Simulation summary

trigonal Ag3In4Sn (P3m1), Cd_{In} (next to 3 Ag and 9 In), 1 in every 16 substituted by r2SCAN+rVV10+SOC (remark: doubtful: it includes the strain energy of another functional's geometry) => energy of substitution -0.08 eV
tetragonal Co8Si (I4/mmm), Zn_{Co} (next to 11 Co and 1 Si), 1 in every 24 substituted by r2SCAN+rVV10 (remark: doubtful: it includes the strain energy of another functional's geometry) => energy of substitution 0.31 eV
cubic Mn2CoAl (F-43m), Ga_{Co}, 1 in every 8 substituted by GGA-PBEsol (remark: doubtful) => energy of substitution 1.01 eV
A15 Cr3Ir, Ti_{Ir}, 1 in every 8 substituted by optPBE-vdW => energy of substitution 0.33 eV
trigonal Hf3Ir2CuAl3 (P31m), Au_{Ir}, 1 in every 6 substituted by BEEF-vdW => energy of substitution 1.22 eV
trigonal V5W4 (P-3m1), Mo_{W} (next to 8 V), 1 in every 16 substituted by r2SCAN+SOC (remark: doubtful: it includes the strain energy of another functional's geometry) => energy of substitution -0.11 eV
GaAl2AsSb2 (I-4m2), Si substituting for Ga, 1 in 5 by SCAN+rVV10 (remark: doubtful: it includes the strain energy of another functional's geometry) => energy of substitution 1.59 eV
hexagonal Hf4SeS (P-6m2), N_{S}, 1 in every 4 substituted by r2SCAN+SOC (remark: doubtful: it includes the strain energy of another functional's geometry) => energy of substitution 1.05 eV
monoclinic YCu2O4 (C2/c), Cd_{Cu}, 1 in every 8 substituted by TM (remark: doubtful: it includes the strain energy of another functional's geometry) => energy of substitution -0.18 eV
trigonal Ca3PdAl3Ge2 (P31m), Si_{Ge}, 1 in every 6 substituted by r²SCAN => energy of substitution 0.38 eV
2H delafossite YCuO2, Zn_{Cu}, 1 in every 8 substituted by r²SCAN => energy of substitution 1.01 eV
Ta6VRu (I4/mmm), Ag substituting for Ru, 1 in 4 by optB88-vdW (remark: doubtful: it includes the strain energy of another functional's geometry) => energy of substitution 2.52 eV